[ωB97M-V/SMD//B3LYP-D4 with 12 explicit outer waters] aqueous species SnCl3(H2O)3⁺, octahedral, S = 0: total IAO charge on the outer water molecules = 0.64 e
[LAK] W2CoB2 in Immm (remark: not checked against measurements): Sharvin conductance per unit area through the (001) plane = 0.552 ×10¹⁵ S/m², Sharvin conductance per unit area through the (100) plane = 0.731 ×10¹⁵ S/m², Sharvin conductance per unit area through the (010) plane = 0.858 ×10¹⁵ S/m², Sharvin conductance per unit area through the (110) plane = 0.762 ×10¹⁵ S/m², Sharvin conductance per unit area through the (101) plane = 0.706 ×10¹⁵ S/m², Sharvin conductance per unit area through the (011) plane = 0.783 ×10¹⁵ S/m²
[HSE06-D3(BJ)//r2SCAN+rVV10] clean Si(001)-2×1, reaction SiH2Cl2(g) → SiHCl2* + H* (dissociative adsorption; SiHCl2 goes to the Sn atom and H to the Si atom) at the two atoms of one dimer (bare Si and bare Sn), 2.36 nm² cell (remark: r2SCAN+rVV10 missed its lab check on barriers; the saddle covers only part of the step): activation barrier from the adsorbed state = 0.30 eV, saddle-point energy relative to the separated reactants = -0.39 eV
[HSE06 at r2SCAN's lattice] sapphire (aluminium oxide), nitrogen interstitial (N_i), charge -1, C1 symmetry, local vibrational mode: the highest of 2, mainly a stretch of O-N (remark: its lab check passed, but had no case like this): mode frequency (harmonic) = 1080 cm-1